Computed values

rev-vdW-DF2 gives H2O surface species on a Mo5Si3(110) slab with silicon termination a shortest interfacial O–Mo bond, adsorbate O to surface Mo of 2.35 Å and an intra-adsorbate O–H bond length of 0.98 Å. rev-vdW-DF2 gives CH3OH on Mo(321) a shortest interfacial O–Mo bond, adsorbate O to surface Mo of 2.32 Å, a longest intra-adsorbate C-H bond length of 1.10 Å, an intra-adsorbate C–O bond length of 1.46 Å and an intra-adsorbate O–H bond length of 1.00 Å. r²SCAN+rVV10 gives Hf(OtBu)4 adsorbed on bare β-Mo2N(001) (undissociated, 0.69 molecules/nm²) (remark: the surface is metastable, as it has a lower form) a closest bonding distance of adsorbate O to surface Mo of 2.19 Å, a largest-magnitude change in Hf-O bond length on adsorption (signed) of 0.178 Å, a largest-magnitude change in C-O bond length on adsorption (signed) of 0.021 Å and a largest-magnitude change in C-H bond length on adsorption (signed) of 0.018 Å. r²SCAN+rVV10 predicts that O3 on defective single-layer MoS2 (unsupported), with 1 in 16 S sites of the top S layer vacant (undissociated, 0.72 molecules/nm²) (remark: at best metastable, as a reacted form is lower in r2SCAN+rVV10) has a closest bonding distance of adsorbate O to surface Mo of 2.07 Å and a maximum change in O–O bond length upon adsorption of 0.158 Å.